Computed values

the reaction IrCp(CO)2* → IrCp(CO)* + CO* on Ir(111) precovered with 1.9 (Cp) per nm² (slab area 1.61 × 10⁻¹⁴ cm² per cell) was studied in harmonic transition-state theory on RPBE//rev-vdW-DF2 (remark: the layer has a lower arrangement that the search missed; may be too fast, as any rise to the separated fragments isn't counted), where its log10 of the reaction probability per collision from the gas (300 °C, if the layer doesn't block it) equals -4.8.
the reaction Ru(hfac)2(CO)2* → Ru(hfac)2(CO)* + CO* on Ru(0001) precovered with 0.6 hfac per nm² (1.59 nm² cell, hfac: hexafluoroacetylacetonate) was studied in harmonic transition-state theory on optB88-vdW//rev-vdW-DF2 (remark: the same calculation in rev-vdW-DF2 missed its lab check on clean surfaces' barriers; any barrier to entering the layer is left out; may be too fast, as any rise to the separated fragments isn't counted), where its log10 of the reaction probability per collision from the gas (300 °C, if the layer doesn't block it) equals 0.0.
Within harmonic transition-state theory on rev-vdW-DF2, the reaction Rh(MeCp)(chd)* → Rh(MeCp)* + chd* on Rh(100) (chd: 1,3-cyclohexadiene) (remark: this method missed its lab check on barriers; the path may rise further; only an estimate, as no saddle converged) is found to have a log10 of the reaction probability per collision from the gas (300 °C) of 0.0.
the reaction Mo(C6H6)(CO)3* → Mo(CO)3* + C6H6* on Mo(110) precovered with 9.1 NH per nm² (1.75 nm² cell) was studied in harmonic transition-state theory on rev-vdW-DF2 (remark: this method missed its lab check on clean surfaces' barriers; counts from the reactant's rearranged layer; the top may be too high, as its layer is in a higher form than the reactant's; only an estimate, as no saddle converged; may be too fast, as any rise to the separated fragments isn't counted), where its log10 of the reaction probability per collision from the gas (300 °C, if the layer doesn't block it) equals 0.0.